Calculations on gaseous Ni(Me-amd)I (Me-amd: N,N'-dimethylacetamidinate) with ωB97M-V//ωB97X-D3(BJ) (remark: the singlet is spin-contaminated, so the true gap may be twice this) yield an E(singlet) − E(triplet) of 37.5 kJ mol⁻¹.